Calculated properties

r²SCAN predicts that Ti5NiPd4 (P4/mmm) has an avg. spin mag. moment per Ni (own + induced) of 0.37 Bohr magnetons.
r2SCAN with HSE06 band edges gives a C-for-O substitution (CO) in zincospiroffite (Zn2Te3O8) (8f (0.24, 0.52, 0.46)) a (0/2-) transition level above the valence band of 2.58 eV and a (0/2-) transition level below the conduction band of 2.17 eV.
r2SCAN with HSE06 band edges predicts that O on N's site in Mg2SnGeN4 (Pmn21) (site 2a at 0 0.67 0.64, in equilibrium with the phases into which the crystal would decompose) has a formation energy in the +1 charge state with the Fermi level at the valence band maximum of -0.46 eV.
r²SCAN predicts that monoclinic Rh6IrZn (C2/m, no. 12) has a Vzz at the Ir nucleus of 4.00 ×10²¹ V/m², a quadrupole asymmetry parameter for iridium of 0.63, a magnitude of the Ir quadrupole coupling constant of 78.8 MHz and a highest Ir NQR frequency of 42.0 MHz.